DFT results

When AgGaHg₂Se₄ (I4̄2m) is calculated with GGA-PBEsol, the cell volume per atom is 26.5 Å3/atom.

We ran WC on In₃NPSb (Cm) and found that its density of states within about 0.4 eV of the Fermi energy is 0.192 states/eV per atom.

We ran GLLB-SC on S₂TeZn₃ (I4̄m2) (-0.5% [001] uniaxial strain) and found that its calculated lowest direct bandgap is 2.129 eV.

We ran PBEsol+SOC on Ni2CoGa (F-43m) and found that its density of states within about 0.2 eV of the Fermi energy is 1.456 states/eV per atom, its maximum site-projected spin moment is 1.175 Bohr magnetons and its magnitude of the largest atomic orbital magnetic moment is 0.070 Bohr magnetons.